1. Pd9Ti2Y (P4/mmm), neutral Y_Pd center (site 3 of 4), 24-site supercell: v2-sregTM density of states within about 0.4 eV of the Fermi level 0.468 states/eV per atom
2. CaMgIn (Pnma): HSE density of states within about 0.4 eV of the Fermi level 0.501 states/eV per atom
3. VZr2Ta3Hf3 (R3): HSE density of states within about 0.4 eV of the Fermi level 0.890 states/eV per atom
4. Ga2NiRh3 (P4/mmm), Ge_Ga center, 1 of 8 replaced: r²SCAN density of states within about 0.4 eV of the Fermi level 0.542 states/eV per atom, spin polarisation near the Fermi level -50.14 %, net spin moment of the cell 6.634 μB, largest spin moment on one atom 0.992 μB
5. Al3Ru5Ta2 (P-1), Hg_Al center (site 1 of 2), 1 of 9 replaced: HISS density of states within about 0.4 eV of the Fermi level 0.293 states/eV per atom
6. Sc2SeS (P63/mmc): LDA density of states within about 0.4 eV of the Fermi level 0.405 states/eV per atom
7. ZnCuLaMg (F-43m), neutral Zn_Mg center, 32-site supercell: r²SCAN density of states within about 0.4 eV of the Fermi level 0.529 states/eV per atom
8. TaTiMg (P4/nmm): MS1 density of states within about 0.4 eV of the Fermi level 0.934 states/eV per atom
9. famatinite-type Cu3SbSe4, Pb_Cu center (site 2 of 2), 16.7% Pb-doped: r2SCAN+rVV10 density of states within about 0.4 eV of the Fermi level 0.529 states/eV per atom
10. HfTa2WSi2 (Fmm2), neutral Si-on-Ta antisite, 36-atom cell: r²SCAN density of states within about 0.4 eV of the Fermi level 0.545 states/eV per atom
11. NiPt3Co2 (P-3), neutral V_Ni center, 36-site supercell: HSEsol (remark: doubtful: the cells may be in different spin or electronic states, so their differences needn't come from the stated change) density of states within about 0.4 eV of the Fermi level 0.337 states/eV per atom, spin polarisation near the Fermi level -14.45 %, net spin moment of the cell 36.7 μB, largest spin moment on one atom 2.381 μB
12. SnNb6Se8 (P-3): HSE (remark: doubtful: the average over energy may be far from the value at the Fermi level itself, and can even change the other way) density of states within about 0.4 eV of the Fermi level 0.178 states/eV per atom